First-principles data

r2SCAN+rVV10 predicts that monoclinic ordered Sr0.5Ca0.5Bi2 (Pm, monoclinic) has a states at the Fermi level of 0.26 per eV per atom.
r2SCAN gives tetragonal SrPt2Sb2 (P4/nmm, tetragonal) a states at the Fermi level of 0.51 per eV per atom.
r2SCAN gives orthorhombic HfPt2Zn2 (Fddd, orthorhombic) a states at the Fermi level of 0.16 per eV per atom.
r2SCAN+rVV10 gives monoclinic Ti9Te16 (P2/m, monoclinic) a states at the Fermi level of 0.51 per eV per atom.
r2SCAN+rVV10 predicts that cubic CaAuBi (F-43m, cubic) has a states at the Fermi level of 0.090 per eV per atom.
r2SCAN gives tetragonal BaRh2GaP (I4mm, tetragonal) a states at the Fermi level of 0.21 per eV per atom.
r2SCAN predicts that hexagonal Zr6SnSb2 (P-62m, hexagonal) has a states at the Fermi level of 0.27 per eV per atom.
r2SCAN predicts that hexagonal Sc3PtZn3Si2 (P-62m, hexagonal) has a states at the Fermi level of 0.37 per eV per atom.
r2SCAN gives orthorhombic ZnGa6Al (Amm2, orthorhombic) a states at the Fermi level of 0.30 per eV per atom.
r2SCAN predicts that Zr3Co8Ni (R3m) has a states at the Fermi level of 0.90 per eV per atom.
r2SCAN predicts that hexagonal Ca5LaIn3 (P63/mcm, hexagonal) has a states at the Fermi level of 1.01 per eV per atom.
r2SCAN gives orthorhombic ZrCoSi3 (Cmmm, orthorhombic) a states at the Fermi level of 0.30 per eV per atom.
r2SCAN predicts that rhombohedral Nb6Zn7 (R-3m, rhombohedral) has a states at the Fermi level of 0.35 per eV per atom.
r2SCAN gives rhombohedral Mg5Bi (R32, rhombohedral) a states at the Fermi level of 0.50 per eV per atom.
r2SCAN predicts that monoclinic ordered Ta0.5Nb0.5Sb2 (Cm, monoclinic) has a states at the Fermi level of 0.11 per eV per atom.
r2SCAN predicts that rhombohedral V3Co2Ga2 (R-3m, rhombohedral) has a states at the Fermi level of 0.60 per eV per atom.